When V_O near the Al2O3/Al0.25Ga0.75N(0001) interface (4.8 Å into the amorphous Al2O3 from interface 1, the Ga face, (0001), of Al0.25Ga0.75N against Al2O3, total charge +2, reaction: H in the O vacancy + H on a nearby anion → the vacancy + H2) is calculated with r2SCAN + transition-state theory with a kT/h prefactor (remark: one path at one site in one model; not checked against measurements), the log10 of the ZPE-corrected forward rate constant in s⁻¹ at 125 °C is 1.5, the log10 of the ZPE-corrected forward rate constant in s⁻¹ at 400 °C is 6.4, the log10(k_rev/s⁻¹) with zero-point energy correction at 125 °C is 10.2 and the log10(k_rev/s⁻¹) with zero-point energy correction at 400 °C is 11.5.
We ran LC-ωPBE + transition-state theory with a kT/h prefactor on a Ge dangling bond (backed by two Si and one Ge) near the interface of SiO2 on relaxed Si0.5Ge0.5(001) (0.5 Å into the Si0.5Ge0.5 from interface 2, total charge 0, reaction: Ge• + H2O → Ge-OH + H) (remark: one path at one site in one model; the released atom ends up bonded, not free; not checked against measurements) and found that its log10 of the ZPE-corrected forward rate constant in s⁻¹ at 125 °C is -1.2, its log10 of the ZPE-corrected forward rate constant in s⁻¹ at 400 °C is 4.8, its log10(k_rev/s⁻¹) with zero-point energy correction at 125 °C is -0.7 and its log10(k_rev/s⁻¹) with zero-point energy correction at 400 °C is 5.1.
We ran RPBE + transition-state theory with a kT/h prefactor on an O vacancy near the interface of amorphous SiO2 on β-Ga2O3(-201) (2.9 Å into the β-Ga2O3 from interface 1, total charge 0, reaction: the O vacancy + H2 → 2 H on its cations) (remark: one path at one site in one model; not checked against measurements) and found that its log10 of the ZPE-corrected forward rate constant in s⁻¹ at 125 °C is 7.6, its log10 of the ZPE-corrected forward rate constant in s⁻¹ at 400 °C is 10.0, its log10(k_rev/s⁻¹) with zero-point energy correction at 125 °C is 0.2 and its log10(k_rev/s⁻¹) with zero-point energy correction at 400 °C is 5.6.
When V_O near the orthorhombic HfO2(100)/amorphous SiO2 interface (0.3 Å into the orthorhombic HfO2 from interface 2, total charge +1, reaction: H in the O vacancy → the vacancy + H on a nearby anion) is calculated with r2SCAN + transition-state theory with a kT/h prefactor (remark: one path at one site in one model; not checked against measurements), the log10 of the ZPE-corrected forward rate constant in s⁻¹ at 125 °C is -14.7, the log10 of the ZPE-corrected forward rate constant in s⁻¹ at 400 °C is -3.2, the log10(k_rev/s⁻¹) with zero-point energy correction at 125 °C is 0.3 and the log10(k_rev/s⁻¹) with zero-point energy correction at 400 °C is 5.7.
We ran RPBE + transition-state theory with a kT/h prefactor on a regular Si-Si bond near the interface of SiO2 on relaxed Si0.25Ge0.75(001) (0.7 Å into the Si0.25Ge0.75 from interface 2, total charge 0, reaction: Si-Si + HF → Si-F + H-Si) (remark: one path at one site in one model; an end point may not be fully relaxed; not checked against measurements) and found that its log10 of the ZPE-corrected forward rate constant in s⁻¹ at 125 °C is -5.5, its log10 of the ZPE-corrected forward rate constant in s⁻¹ at 400 °C is 2.3, its log10(k_rev/s⁻¹) with zero-point energy correction at 125 °C is -5.2 and its log10(k_rev/s⁻¹) with zero-point energy correction at 400 °C is 2.4.
We ran r2SCAN + transition-state theory with a kT/h prefactor on an O vacancy near the interface of SiO2 on a Si0.75Ge0.25(001) layer strained to the Si lattice (2.0 Å into the amorphous SiO2 from interface 1, total charge 0, reaction: Si-Si + NH3 → Si-NH2 + H-Si) (remark: one path at one site in one model; an end point may not be fully relaxed; may include a change elsewhere in the stack; more than one step, with one saddle converged; not checked against measurements) and found that its log10 of the ZPE-corrected forward rate constant in s⁻¹ at 125 °C is 2.4 and its log10 of the ZPE-corrected forward rate constant in s⁻¹ at 400 °C is 6.9.
When an intact Si–N bond close to the Si3N4/polar-face Al0.25Ga0.75N interface (1.1 Å into the amorphous Si3N4 from interface 2, the N face, (000-1), of Al0.25Ga0.75N against Si3N4, total charge 0, reaction: Si-N + H2 → Si-H + H-N) is calculated with RPBE + transition-state theory with a kT/h prefactor (remark: one path at one site in one model; the bonds that change differ from those named; not checked against measurements), the log10 of the ZPE-corrected forward rate constant in s⁻¹ at 125 °C is -19.5, the log10 of the ZPE-corrected forward rate constant in s⁻¹ at 400 °C is -6.0, the log10(k_rev/s⁻¹) with zero-point energy correction at 125 °C is -12.0 and the log10(k_rev/s⁻¹) with zero-point energy correction at 400 °C is -1.6.
When an As dangling bond (back-bonds to one As, one Ga and one In) near Al2O3 on In0.5Ga0.5As(001) with an As-terminated surface (1.3 Å into the In0.5Ga0.5As from interface 1, the upper As-terminated (001) face of In0.5Ga0.5As against Al2O3, total charge 0, reaction: As-H + NH3 → As-NH2 + H2) is calculated with HSE06 + transition-state theory with a kT/h prefactor (remark: one path at one site in one model; may include a change elsewhere in the stack; not checked against measurements), the log10 of the ZPE-corrected forward rate constant in s⁻¹ at 125 °C is -13.8, the log10 of the ZPE-corrected forward rate constant in s⁻¹ at 400 °C is -2.7, the log10(k_rev/s⁻¹) with zero-point energy correction at 125 °C is -1.1 and the log10(k_rev/s⁻¹) with zero-point energy correction at 400 °C is 4.8.
We ran r2SCAN + transition-state theory with a kT/h prefactor on interfacial-region C adatom dangling bond, hollow site, 3 × Si back bonds, SiO2 on polar 4H-SiC, model 3 (0.5 Å into the amorphous SiO2 from interface 1, the Si face, (0001), of 4H-SiC against SiO2, total charge 0, reaction: C-H → H in one of that atom's back bonds) (remark: one path at one site in one model; the same calculation in HSE06 missed its lab check) and found that its log10 of the ZPE-corrected forward rate constant in s⁻¹ at 125 °C is -37.0 and its log10 of the ZPE-corrected forward rate constant in s⁻¹ at 400 °C is -16.4.
We ran HSE06 + transition-state theory with a kT/h prefactor on a Si dangling bond (backed by two O and one Si) near the interface of SiO2 on Si(001) (model 2) (0.9 Å into the amorphous SiO2 from interface 1, total charge 0, reaction: Si-F + H2O → Si-OH + HF) (remark: one path at one site in one model; not checked against measurements) and found that its log10 of the ZPE-corrected forward rate constant in s⁻¹ at 125 °C is -4.8 and its log10 of the ZPE-corrected forward rate constant in s⁻¹ at 400 °C is 2.7.
When a Ge DB backed by three Ge atoms near the Ge(001)/Al2O3 interface (0.7 Å into the Ge from interface 1, the upper (001) face of Ge against Al2O3, total charge 0, reaction: Ge-H → H in one of that atom's back bonds) is calculated with RPBE + transition-state theory with a kT/h prefactor (remark: one path at one site in one model; a route with other bond changes is lower; not checked against measurements), the log10 of the ZPE-corrected forward rate constant in s⁻¹ at 125 °C is 2.9, the log10 of the ZPE-corrected forward rate constant in s⁻¹ at 400 °C is 7.2, the log10(k_rev/s⁻¹) with zero-point energy correction at 125 °C is 6.8 and the log10(k_rev/s⁻¹) with zero-point energy correction at 400 °C is 9.5.
When an O vacancy near the interface of HfO2/SiO2 on Si(001) (model 2) (0.5 Å into the Si from interface 1, the upper (001) face of Si against SiO2, total charge 0, reaction: Si-Si + H2O → Si-OH + H-Si) is calculated with r2SCAN+rVV10 + transition-state theory with a kT/h prefactor (remark: one path at one site in one model; not checked against measurements), the log10 of the ZPE-corrected forward rate constant in s⁻¹ at 125 °C is -3.9, the log10 of the ZPE-corrected forward rate constant in s⁻¹ at 400 °C is 3.2, the log10(k_rev/s⁻¹) with zero-point energy correction at 125 °C is -8.1 and the log10(k_rev/s⁻¹) with zero-point energy correction at 400 °C is 0.7.
We ran HISS + transition-state theory with a kT/h prefactor on a Si DB backed by three Si atoms near the Si(001)/Al2O3 interface (0.5 Å into the Si from interface 2, the lower (001) face of Si against Al2O3, total charge 0, reaction: Si-F + H2O → Si-OH + HF) (remark: one path at one site in one model; an end point may not be fully relaxed; more than one step, with one saddle converged; not checked against measurements) and found that its log10 of the ZPE-corrected forward rate constant in s⁻¹ at 125 °C is -5.9 and its log10 of the ZPE-corrected forward rate constant in s⁻¹ at 400 °C is 2.0.
We ran r2SCAN + transition-state theory with a kT/h prefactor on a Ge DB backed by three Ge atoms near the Ge(111)/GeO2 interface (0.9 Å into the Ge from interface 2, total charge 0, reaction: Ge• + H2 → Ge-H + H) (remark: one path at one site in one model; the released atom ends up bonded, not free; not checked against measurements) and found that its log10 of the ZPE-corrected forward rate constant in s⁻¹ at 125 °C is -2.8, its log10 of the ZPE-corrected forward rate constant in s⁻¹ at 400 °C is 3.8, its log10(k_rev/s⁻¹) with zero-point energy correction at 125 °C is 5.6 and its log10(k_rev/s⁻¹) with zero-point energy correction at 400 °C is 8.8.
When a Ga dangling bond (backed by three N) near the interface of SiO2 on the polar faces of Al0.25Ga0.75N (0.6 Å into the Al0.25Ga0.75N from interface 1, the metal face, (0001), of Al0.25Ga0.75N against SiO2, total charge 0, reaction: Ga• + H2O → Ga-OH + H) is calculated with r2SCAN + transition-state theory with a kT/h prefactor (remark: one path at one site in one model; the released atom ends up bonded, not free; more than one step, with one saddle converged; not checked against measurements), the log10 of the ZPE-corrected forward rate constant in s⁻¹ at 125 °C is -5.3 and the log10 of the ZPE-corrected forward rate constant in s⁻¹ at 400 °C is 2.4.
We ran r2SCAN + transition-state theory with a kT/h prefactor on a dangling bond on an As atom back-bonded to two Ga atoms close to the As-terminated GaAs(001)/Al2O3 interface (0.7 Å into the GaAs from interface 1, the upper As-terminated (001) face of GaAs against Al2O3, total charge -1, reaction: As-H + H in a bond of the channel → bare As + H2) (remark: one path at one site in one model; the bonds that change differ from those named; the H2 is bound to the site; an end point may not be fully relaxed; more than one step, with one saddle converged; not checked against measurements) and found that its log10 of the ZPE-corrected forward rate constant in s⁻¹ at 125 °C is -6.0 and its log10 of the ZPE-corrected forward rate constant in s⁻¹ at 400 °C is 2.0.
We ran r2SCAN+rVV10 + transition-state theory with a kT/h prefactor on a regular Hf-O bond near the interface of HfO2 on In-terminated InP(001) (3.0 Å into the amorphous HfO2 from interface 1, the upper cation-terminated (001) face of InP against HfO2, total charge 0, reaction: Hf-O + H2 → Hf-H + H-O) (remark: one path at one site in one model; the bonds that change differ from those named; not checked against measurements) and found that its log10 of the ZPE-corrected forward rate constant in s⁻¹ at 125 °C is 6.6, its log10 of the ZPE-corrected forward rate constant in s⁻¹ at 400 °C is 9.4, its log10(k_rev/s⁻¹) with zero-point energy correction at 125 °C is 9.2 and its log10(k_rev/s⁻¹) with zero-point energy correction at 400 °C is 10.9.
We ran HISS + transition-state theory with a kT/h prefactor on a near-interface O dangling bond back-bonded to two Hf for amorphous HfO2 on monolayer MoS2 (1.5 Å into the amorphous HfO2 from interface 2, total charge 0, reaction: O-H + H′2 → O-H′ + HH′) (remark: one path at one site in one model; may include a change elsewhere in the stack; not checked against measurements) and found that its log10 of the ZPE-corrected forward rate constant in s⁻¹ at 125 °C is -13.0, its log10 of the ZPE-corrected forward rate constant in s⁻¹ at 400 °C is -2.2, its log10(k_rev/s⁻¹) with zero-point energy correction at 125 °C is -9.4 and its log10(k_rev/s⁻¹) with zero-point energy correction at 400 °C is 0.0.
When a Si dangling bond (backed by two N and one O) near the interface of SiO2 on Si3N4 (0.7 Å into the amorphous Si3N4 from interface 2, total charge +1, reaction: Si-H → bare Si + H on a nearby anion) is calculated with HISS + transition-state theory with a kT/h prefactor (remark: one path at one site in one model; the reactants have a lower arrangement; not checked against measurements), the log10 of the ZPE-corrected forward rate constant in s⁻¹ at 125 °C is -8.6 and the log10 of the ZPE-corrected forward rate constant in s⁻¹ at 400 °C is 0.4.
When a Ge DB backed by three Ge atoms near the Ge(001)/SiO2 interface (1.1 Å into the Ge from interface 2, total charge 0, reaction: Ge• + H2O → Ge-OH + H) is calculated with HISS + transition-state theory with a kT/h prefactor (remark: one path at one site in one model; the released atom ends up bonded, not free; a higher saddle may be missing; not checked against measurements), the log10 of the ZPE-corrected forward rate constant in s⁻¹ at 125 °C is -8.5, the log10 of the ZPE-corrected forward rate constant in s⁻¹ at 400 °C is 0.5, the log10(k_rev/s⁻¹) with zero-point energy correction at 125 °C is 4.5 and the log10(k_rev/s⁻¹) with zero-point energy correction at 400 °C is 8.2.
We ran r2SCAN + transition-state theory with a kT/h prefactor on an In dangling-bond defect (two In–P back bonds, one In–O) in the interfacial region of Al2O3 on In-terminated InP(001) (0.4 Å into the InP from interface 2, the lower cation-terminated (001) face of InP against Al2O3, total charge 0, reaction: In-H + H2O → In-OH + H2) (remark: one path at one site in one model; an end point may not be fully relaxed; the path dips below its start; not checked against measurements) and found that its log10 of the ZPE-corrected forward rate constant in s⁻¹ at 125 °C is 4.2 and its log10 of the ZPE-corrected forward rate constant in s⁻¹ at 400 °C is 8.0.
When a Ga dangling bond (backed by three As) near the interface of HfO2 on GaAs(110) (1.0 Å into the GaAs from interface 1, the upper (110) face of GaAs against HfO2, total charge +1, reaction: Ga-H + H on an anion → bare Ga + H2) is calculated with HISS + transition-state theory with a kT/h prefactor (remark: one path at one site in one model; the reactants have a lower arrangement; not checked against measurements), the log10 of the ZPE-corrected forward rate constant in s⁻¹ at 125 °C is 6.5 and the log10 of the ZPE-corrected forward rate constant in s⁻¹ at 400 °C is 9.4.
We ran HSE06 + transition-state theory with a kT/h prefactor on an intact Si–O bond close to the SiO2/polar-face GaN interface (1.3 Å into the amorphous SiO2 from interface 1, the Ga face, (0001), of GaN against SiO2, total charge 0, reaction: among the atoms of Si-O + HCl, a step that breaks O-H and forms O-H) (remark: one path at one site in one model; a more direct path may be much lower; not checked against measurements) and found that its log10 of the ZPE-corrected forward rate constant in s⁻¹ at 125 °C is 0.5, its log10 of the ZPE-corrected forward rate constant in s⁻¹ at 400 °C is 5.8, its log10(k_rev/s⁻¹) with zero-point energy correction at 125 °C is -2.2 and its log10(k_rev/s⁻¹) with zero-point energy correction at 400 °C is 4.2.
We ran HSE06 + transition-state theory with a kT/h prefactor on a normal Si-O bond in the near-interface region of the Al2O3/4H-SiC(0001) stack (0.0 Å into the amorphous Al2O3 from interface 1, the Si face, (0001), of 4H-SiC against Al2O3, total charge 0, reaction: Si-O + H2 → Si-H + H-O) (remark: one path at one site in one model; not checked against measurements) and found that its log10 of the ZPE-corrected forward rate constant in s⁻¹ at 125 °C is -16.2, its log10 of the ZPE-corrected forward rate constant in s⁻¹ at 400 °C is -4.1, its log10(k_rev/s⁻¹) with zero-point energy correction at 125 °C is -0.2 and its log10(k_rev/s⁻¹) with zero-point energy correction at 400 °C is 5.4.
We ran r2SCAN+rVV10 + transition-state theory with a kT/h prefactor on a V_O defect in the vicinity of the interface between HfO2/SiO2 and Si0.75Ge0.25(001) coherently strained to Si (2.6 Å into the amorphous SiO2 from interface 1, the upper (001) face of Si0.75Ge0.25 against SiO2, total charge 0, reaction: among the atoms of Si-Si + H2O, a step that breaks Si-H and O-H and forms Si-H and O-H) (remark: one path at one site in one model; a more direct path may be much lower; not checked against measurements) and found that its log10 of the ZPE-corrected forward rate constant in s⁻¹ at 125 °C is -25.0, its log10 of the ZPE-corrected forward rate constant in s⁻¹ at 400 °C is -9.3, its log10(k_rev/s⁻¹) with zero-point energy correction at 125 °C is -24.9 and its log10(k_rev/s⁻¹) with zero-point energy correction at 400 °C is -9.2.
When an N vacancy near the interface of Al2SiO5 on GaN(0001) (4.1 Å into the GaN from interface 1, the Ga face, (0001), of GaN against Al2SiO5, total charge +2, reaction: H in the N vacancy → the vacancy + H on a nearby anion) is calculated with HISS + transition-state theory with a kT/h prefactor (remark: one path at one site in one model; not checked against measurements), the log10 of the ZPE-corrected forward rate constant in s⁻¹ at 125 °C is -19.1, the log10 of the ZPE-corrected forward rate constant in s⁻¹ at 400 °C is -5.8, the log10(k_rev/s⁻¹) with zero-point energy correction at 125 °C is -5.6 and the log10(k_rev/s⁻¹) with zero-point energy correction at 400 °C is 2.2.